DFT results

crystal; symmetry; system; method; remark; result
spinel Lu2MgS4; -; -; r²SCAN+rVV10; -; bulk modulus K 73 GPa
monoclinic Fe5Na3O9; #15; -; r²SCAN+U+rVV10; -; "maximum local moment m_max 3.97 μ_B; magnetisation μ0M 0.00 T; energy advantage of parallel spin alignment over the best alternative arrangement -251 meV per magnetic atom"
monoclinic AgCuSiTe4Zn; #7; (032)-oriented surface; r²SCAN; may be polar; surface energy 0.30 J m-2
monoclinic Cu2GeS2Se; #9; -; r²SCAN; -; cell volume per atom 19.3 Å^3/atom
CaBiCrO5; Pbca; -; r²SCAN+U; -; computed band-gap energy 0.52 eV
tetragonal Bi2O2Te; #139; -; r²SCAN; -; formation energy from the elements -0.95 eV atom⁻¹
cubic NNi2V4; #227; -; r²SCAN; -; formation energy from the elements -0.62 eV atom⁻¹
layered CoLiO2; #166; -; r²SCAN; -; computed band-gap energy 1.91 eV